Computed values

formula	symmetry	case	functional	remark	result
Pb2HfTiO6	P4/mmm	-	DFT-PBE	-	hole mass (harmonic mean over directions) 0.434 m_e
Ag1 Al1 Cl6 K2	Fm-3m	-	GLLB-SC	doubtful	hole mass (harmonic mean over directions) 1.052 m_e
Ga1 N5 O14	I-4	P = 4.5 GPa	rev-vdW-DF2	doubtful	hole mass (harmonic mean over directions) 5.285 m_e
Bi1 Ga1 O4	P3121	-	DFT (LDA)	doubtful	hole mass (harmonic mean over directions) 5.123 m_e
ordered CuIn0.5Al0.5O2	P-3m1	-	DFT (LDA)	doubtful	hole mass (harmonic mean over directions) 1.111 m_e
ordered Ca0.5Sr0.5ZrO3	Pmm2	-	r2SCAN+rVV10	doubtful	hole mass (harmonic mean over directions) 1.794 m_e
ordered W0.5Mo0.5Te2	P-6m2	-	optB88-vdW	doubtful	hole mass (harmonic mean over directions) 1.310 m_e
Bi1 Li1 O6 Ti2	R3	(0001) biaxial strain, ε = -2%	DFT (r2SCAN)	doubtful	hole mass (harmonic mean over directions) 2.010 m_e
SnSi4C5	I-4m2	+3% biaxial strain in the (100) plane	GFN1-xTB (tight binding)	doubtful	hole mass (harmonic mean over directions) 0.828 m_e
O8 Si1 Ti3	P2/m	(001) biaxial strain, ε = -3.6%	LAK	-	hole mass (harmonic mean over directions) 5.545 m_e
N2 O1 Si1 Ti1	P21	-	DFT-PBE	doubtful	hole mass (harmonic mean over directions) 2.388 m_e
Ca1 O2 Zn1	R-3m	-	DFT-PBEsol	-	hole mass (harmonic mean over directions) 0.836 m_e; shear modulus (Hill average) 40.99 GPa; Young's modulus (Hill average) 112.4 GPa; energy relative to the I41/amd structure 16.83 meV/atom; Poisson's ratio (Hill average) 0.371
ordered BaZr0.5Ti0.5O3	Fm-3m	(001) biaxial strain, ε = +1.5%	WC	-	hole mass (harmonic mean over directions) 1.175 m_e; energy relative to the unstrained cell 6.472 meV/atom; mean in-plane stress, positive in tension 4.922 GPa
ordered Hf0.75Zr0.25O2	Pm-3m	-	r2SCAN+rVV10	-	hole mass (harmonic mean over directions) 0.707 m_e
F12 Na4 Pd1 Pt1	R-3m	-	DFT-PBE	doubtful	hole mass (harmonic mean over directions) 7.468 m_e
Al1 N1	-	two-dimensional crystal	DFT-PBEsol	-	hole mass (harmonic mean over directions) 1.471 m_e